DFT results

Compound, Space group, Method, Bulk modulus B [GPa]
marcasite-type RuSb2, -, r2SCAN+rVV10, 131
cubic HgPo, "Fm-3m, no. 225", r²SCAN, 49
Cs2CdS2, Ibam, r2SCAN+rVV10, 25
cubic Ir4Na3Ge4, "I-43m, no. 217", PBEsol, 117
hexagonal BiPd2Te, "P-6m2, no. 187", r2SCAN+rVV10, 108
triclinic Cr7LuBa8F40, "P1, no. 1", r2SCAN+U, 46
Ba3Ti3O8, Cmcm, r2SCAN+rVV10, 126
orthorhombic Al2Ag3Rb, "Cmcm, no. 63", r²SCAN, 47
monoclinic GaV8C4, "C2/m, no. 12", r²SCAN, 216
rhombohedral Ba7SnB6O18, "R-3, no. 148", r²SCAN, 69
orthorhombic CuY2Si, "Amm2, no. 38", r2SCAN+rVV10, 79
trigonal ordered Mg0.2Zn0.8Se, "P3m1, no. 156", r2SCAN+rVV10, 63
Zr4CuN2, Cmcm, r²SCAN, 180
Fe2Si3, P-3m1, r²SCAN, 226
Cu2InO4, I41/a, r²SCAN, 175
orthorhombic Cu6Th5, "Cmmm, no. 65", r²SCAN, 82